Computed values

Calculations on a Sc_Si center in c-Si (charge 0, spin 1/2, about Cs symmetry, nucleus: Si with 4 Si at 2.35 to 2.36 Å, 5.56 Å from the atom with the most spin, mean of 3 alike) with DFT-HSE06 (remark: sensitive to the k-mesh; the isotropic part lacks core polarization) yield a ²⁹Si isotropic hyperfine coupling constant of -15.5 MHz and a silicon-29 dipolar hyperfine coupling constant (A∥ − A_iso)/2 of -3.07 MHz.

Calculations on the O_C–B_C center in 4H-SiC (P63mc, hexagonal) (4H polytype, charge 0, spin 1/2, on the hexagonal site of C and the quasi-cubic site of C, about Cs symmetry, nucleus: Si with 4 C at 1.86 to 1.89 Å, 2.9 Å from the atom with the most spin, mean of 2 alike) with PBEsol on HSE06 geometries (remark: the isotropic part lacks core polarization) yield a ²⁹Si isotropic hyperfine coupling constant of -39.6 MHz and a silicon-29 dipolar hyperfine coupling constant (A∥ − A_iso)/2 of -1.56 MHz.

With DD-PBE0 on HSE06 geometries, we obtain for the V_N–O_N center in sinoite (Si2N2O) (charge +1, spin 1/2, about C1 symmetry, nucleus: Si with 1 O at 1.62 Å and 3 N at 1.71 to 1.73 Å, 3.0 Å from the atom with the most spin) (remark: this charge is never the stable one; the isotropic part lacks core polarization) a ²⁹Si isotropic hyperfine coupling constant of -19.1 MHz and a silicon-29 dipolar hyperfine coupling constant (A∥ − A_iso)/2 of -1.61 MHz.

With DFT-HSE06, we obtain for a P_Si center in α-quartz SiO2 (charge 0, spin 1/2, about C2 symmetry, nucleus: Si with 4 O at 1.60 to 1.63 Å, 3.06 Å from the atom with the most spin, mean of 2 alike) (remark: this charge is never the stable one; the isotropic part lacks core polarization) a ²⁹Si isotropic hyperfine coupling constant of 0.50 MHz and a silicon-29 dipolar hyperfine coupling constant (A∥ − A_iso)/2 of 0.26 MHz.

Calculations on a Si_N center in beta-Si3N4 (P63/m, hexagonal) (charge +2, spin 1/2, on the N site with 3 Si at a mean 1.73 Å, about C1 symmetry, nucleus: Si with 3 N at 1.70 to 1.72 Å and 1 Si at 2.22 Å, 2.22 Å from the atom with the most spin) with DD-PBE0 on HSE06 geometries (remark: the isotropic part lacks core polarization) yield a ²⁹Si isotropic hyperfine coupling constant of -19.9 MHz and a silicon-29 dipolar hyperfine coupling constant (A∥ − A_iso)/2 of -5.19 MHz.